First-principles data

Q: What does scalar-relativistic CCSD(T) give for a free pair of neutral calcium and tellurium atoms (lowest electronic state found, classical scattering by the repulsive part of the potential, by centre-of-mass energy) (remark: not checked against measurements)?
A: The momentum transfer cross-section σmt at a collision energy of 100 eV is 4.98 Å², the momentum transfer cross-section σmt at a collision energy of 300 eV is 2.92 Å², the momentum transfer cross-section σmt at a collision energy of 1000 eV is 1.46 Å² and the momentum transfer cross-section σmt at a collision energy of 3000 eV is 0.724 Å².

Task: estimate the rev-vdW-DF2 on r2SCAN+rVV10 geometries result for one Ar atom in SiO2 (amorphous) (at one cell's bottleneck, in a ring of 9 Si and 9 O atoms, centred 2.57 Å from the nearest atom of the undisturbed glass, closest contact Ar to O 2.78 Å) (remark: not checked against measurements; a learned potential made the glass).
Answer: permeation activation energy EP (maximum along the most favorable pathway through the glass, measured from the free gas) 0.26 eV and overall diffusion barrier along the optimal minimum-energy path (MEP) through the glass, referenced to the lowest-energy site 0.48 eV

Q: What does LAK with a full core hole on r2SCAN geometries give for an O atom (neighbours In at 2.07 Å (which has 6 O), In at 2.09 Å (6 O), In at 2.11 Å (6 O)) in amorphous In-Ga-Zn oxide (In:Ga:Zn = 2:1:1) (defect-free, quenched sample 3, 1 eV broadening, energy scale calibrated to ZnO's measured peak) (remark: such values missed their lab check; a learned potential made the glass)?
A: The O K-edge absorption threshold (taken at a cross-section of 0.25 Mb) is 531.28 eV, the center of gravity of the O K-edge absorption from 528 to 548 eV is 538.11 eV, the energy of the 1st of 2 peaks in the oxygen K-edge X-ray absorption spectrum is 533.3 eV and the O K-edge absorption peak energy (2nd of 2 peaks) is 538.5 eV.

Task: estimate the transition-state theory on r2SCAN+rVV10 result for the reaction Si-OH + H2O → Si-OH + H2O of one molecule with one Si-OH bond in amorphous Si36O75H6 cell representing SiO2 with one OH per six silicon atoms (at one 1.6 Å bond picked as typical, with the attacked Si bonded to 4 O, and the leaving O to 1 H and 1 Si at an angle of 126° to the bond) (remark: not checked against measurements; the glass is a bond-switching model; other bonds change too; may be several orders of magnitude too high; includes the molecule's move from another atom, where it may react more easily; no tunnelling or back reaction).
Answer: log₁₀ of the elementary-step rate constant in s⁻¹ once the molecule has reached the bond, at 25 °C 0.6

Task: estimate the transition-state theory on r2SCAN+rVV10 result for a single Co adatom on Rh(100) (remark: this method missed its lab check on barriers; the program warned about an electronic state).
Answer: rate constant k_hop(25 °C) per path, easiest direction 0.073 s⁻¹, rate constant k_hop(100 °C) per path, easiest direction 42 s⁻¹, rate constant k_hop(250 °C) per path, easiest direction 58000 s⁻¹ and rate constant k_hop(400 °C) per path, easiest direction 3.2e+06 s⁻¹

Task: estimate the PBE0-D3(BJ)/SMD//B3LYP-D4 with no outer waters result for the aqueous conversion of [WO3(OH)]⁻ (tetrahedral, singlet) to [WO2(OH)3]⁻ (trigonal bipyramidal, singlet) (balanced by liquid water) (remark: not checked against measurements).
Answer: standard free energy change ΔG° at 25 °C 23.8 kJ/mol

Task: estimate the scalar-relativistic PBE0 result for a free pair of neutral silicon and lanthanum atoms (lowest electronic state found, head-on collision, by centre-of-mass energy) (remark: not checked against measurements).
Answer: r_min at 1000 eV 0.562 angstrom and r_min at 3000 eV 0.3794 angstrom

Q: What does RPBE give for Cu adatom on Cu(111), 1.5% biaxial tension (remark: the same calculation in r2SCAN+rVV10 missed its lab check on metal adatoms)?
A: The adatom adsorption energy, E_ads = E(slab+atom) − E(slab) − E(atom) is -2.317 eV.